First-principles data

compound & functional & remark & Mo-Cl distance in the transition state (breaking bond) [Å] & Cl-Al distance in the transition state (forming bond) [Å] & magnitude of the transition state's imaginary frequency (rigid slab) [cm-1] & net Bader charge on the adsorbate in the transition state [e] & zero-point correction to the forward barrier [eV] \\
\hline
the reaction MoCp2Cl2* + Al* → MoCp2Cl* + AlCl* on Mo(110) & rev-vdW-DF2 & further bonds break past the saddle & 2.54 & 3.38 & 102 & -1.08 & -0.03 \\